Simulation summary

Task: estimate the r2SCAN on HSE06 geometries result for the N$_{O}$–C$_{O}$ complex in monoclinic ZrO$_2$ (charge 0, spin 1/2, on the O site with 4 Zr at a mean 2.21 Å and the O site with 3 Zr at a mean 2.09 Å, about C1 symmetry, nucleus: Zr with 5 O at 2.05 to 2.20 Å, 1 N at 2.11 Å and 1 C at 2.17 Å, 2.11 Å from the atom with the most spin) (remark: this charge is never the stable one; the sign means little, as η is near 1).
Answer: ⁹¹Zr quadrupole coupling constant C$_Q$ -26.6 MHz